{"compound": "NaGaAs", "space_group": "C2/m, no. 12", "system": "sheared by +3.38% between the [001] and [010] axes", "method": "rVV10", "lowest optical phonon at the zone centre (negative if imaginary) [cm⁻¹]": 73.60}
{"compound": "LaMnFeGe2", "space_group": "I-4m2, no. 119", "system": "lattice parameters set to LaMnFeSi2 values", "method": "PET-OMat-S (machine-learned potential)", "lowest optical phonon at the zone centre (negative if imaginary) [cm⁻¹]": 112.2}
{"compound": "MgCN2 (magnesium cyanamide)", "space_group": "I-42d, no. 122", "method": "r²SCAN", "lowest optical phonon at the zone centre (negative if imaginary) [cm⁻¹]": 83.33, "mean electronic relative permittivity": 2.745, "long-wavelength refractive index (mean over directions)": 1.657, "birefringence (extraordinary less ordinary index)": 0.319}
{"compound": "Mg2AlNbO6", "space_group": "R3, no. 146", "method": "r²SCAN", "lowest optical phonon at the zone centre (negative if imaginary) [cm⁻¹]": 216.5}
{"compound": "Cs2ZnF5", "space_group": "P4/mmm", "system": "+2% biaxial strain in the (001) plane, other dimensions held", "method": "HSE", "lowest optical phonon at the zone centre (negative if imaginary) [cm⁻¹]": 46.04}
{"compound": "TaNbCo4Al6", "space_group": "I4/mmm, no. 139", "system": "(100) biaxial strain, ε = +0.5%", "method": "PET-OMAD-S (machine-learned potential)", "lowest optical phonon at the zone centre (negative if imaginary) [cm⁻¹]": 116.6}
{"compound": "TiSnPtSe6", "space_group": "P3m1, no. 156", "system": "(0001) biaxial strain, ε = +3.6%", "method": "r2SCAN+D3(BJ)", "lowest optical phonon at the zone centre (negative if imaginary) [cm⁻¹]": 22.56}
{"compound": "CaCu2SiS4", "space_group": "I-42m, no. 121", "method": "r²SCAN", "lowest optical phonon at the zone centre (negative if imaginary) [cm⁻¹]": 67.26, "mean electronic relative permittivity": 6.140, "long-wavelength refractive index (mean over directions)": 2.478, "birefringence (extraordinary less ordinary index)": -0.093}
{"compound": "BiInO2S", "space_group": "P4mm, no. 99", "method": "r²SCAN", "lowest optical phonon at the zone centre (negative if imaginary) [cm⁻¹]": 67.55, "mean electronic relative permittivity": 6.304, "long-wavelength refractive index (mean over directions)": 2.511, "birefringence (extraordinary less ordinary index)": -0.209}
{"compound": "PbCl4 (lead(IV) chloride)", "space_group": "C2/c, no. 15", "method": "MACE-MPA-0+D3(BJ) (machine-learned potential)", "lowest optical phonon at the zone centre (negative if imaginary) [cm⁻¹]": 27.57}
{"compound": "KF (potassium fluoride)", "space_group": "Fm-3m, no. 225", "system": "(111) biaxial strain, ε = -1.6%", "method": "r²SCAN", "lowest optical phonon at the zone centre (negative if imaginary) [cm⁻¹]": 203.5}
{"compound": "BiSBr (bismuth sulfobromide)", "space_group": "P21/m, no. 11", "system": "(100) biaxial strain, ε = +1.6%", "method": "HSE06+D3", "lowest optical phonon at the zone centre (negative if imaginary) [cm⁻¹]": 38.16}
{"compound": "ordered Ga0.375Al0.625Sb", "space_group": "R3m, no. 160", "method": "GGA-PBEsol", "lowest optical phonon at the zone centre (negative if imaginary) [cm⁻¹]": 24.19, "mean lattice thermal conductivity at 300 K [W/(m K)]": 26.11, "lattice thermal conductivity across the c axis at 300 K [W/(m K)]": 27.78, "lattice thermal conductivity along the c axis at 300 K [W/(m K)]": 22.78, "mean lattice thermal conductivity at 300 K with a single isotope of each element [W/(m K)]": 26.57}
{"compound": "Cu2HgBr2I2", "space_group": "P1, no. 1", "method": "r²SCAN", "lowest optical phonon at the zone centre (negative if imaginary) [cm⁻¹]": 30.44}
{"compound": "CrSi2 (chromium disilicide)", "space_group": "Fddd, no. 70", "system": "(001) biaxial strain, ε = +1%", "method": "PET-OMat-S (machine-learned potential)", "lowest optical phonon at the zone centre (negative if imaginary) [cm⁻¹]": 182.8}
{"compound": "In3GaP2Sb2", "space_group": "Cm", "system": "at 1 GPa", "method": "SG4", "lowest optical phonon at the zone centre (negative if imaginary) [cm⁻¹]": 26.23}
{"compound": "Lu6AlGaN2", "space_group": "Fm-3m", "system": "on the lattice of Sc6AlGaN2", "method": "r²SCAN", "lowest optical phonon at the zone centre (negative if imaginary) [cm⁻¹]": 36.13}
{"compound": "InAl4P5", "space_group": "R3m", "system": "at 1.5 GPa", "method": "PET-OMAD-S (machine-learned potential)", "lowest optical phonon at the zone centre (negative if imaginary) [cm⁻¹]": 47.06}
{"compound": "Zr2Co2FeNi", "space_group": "C2/m, no. 12", "method": "SevenNet-0 (machine-learned potential)", "lowest optical phonon at the zone centre (negative if imaginary) [cm⁻¹]": 86.76}
{"compound": "HfTiNbIn", "space_group": "P4mm, no. 99", "method": "MACE-MPA-0 (machine-learned potential)", "lowest optical phonon at the zone centre (negative if imaginary) [cm⁻¹]": 98.02}
{"compound": "Rh2Cu3", "space_group": "I4/mmm, no. 139", "method": "r²SCAN", "lowest optical phonon at the zone centre (negative if imaginary) [cm⁻¹]": 95.89}
{"compound": "HfZrGe2As2", "space_group": "P4mm", "method": "HSE", "lowest optical phonon at the zone centre (negative if imaginary) [cm⁻¹]": 84.47}
{"compound": "Hg3ZnSeTe3", "space_group": "Pmm2, no. 25", "system": "(001) biaxial strain, ε = +2.4%", "method": "PET-OMAD-S (machine-learned potential)", "lowest optical phonon at the zone centre (negative if imaginary) [cm⁻¹]": 20.78}
{"compound": "PdPb2", "space_group": "I4/mcm, no. 140", "system": "lattice parameters set to PdIn2 values", "method": "PET-MAD-S 1.6 (machine-learned potential)", "lowest optical phonon at the zone centre (negative if imaginary) [cm⁻¹]": 68.38}